1. O5 Ra3 Se1 Y2 (P4/mmm, no. 123): DFT (r2SCAN) volume 21.3 Å³/atom
2. Nb3GaN (Cmcm): DFT (r2SCAN) volume 14.5 Å³/atom
3. Ba3 Nb8 O13 (Pmmm, no. 47): r2SCAN+rVV10 volume 13.4 Å³/atom
4. SrTiF6 (strontium hexafluorotitanate) (R-3, no. 148): DFT (r2SCAN) volume 12.7 Å³/atom
5. Ag1 F2 K1 (R-3m, no. 166): DFT (r2SCAN) volume 16.6 Å³/atom
6. Al1 I1 Te1 (Pmmn, no. 59): rev-vdW-DF2 volume 35.5 Å³/atom
7. Al1 Be2 Cu1 Te4 (I-42m, no. 121): HSE06+D3 volume 23.7 Å³/atom
8. Al8 Be4 Zr1 (I4/mmm, no. 139): DFT (r2SCAN) volume 13.9 Å³/atom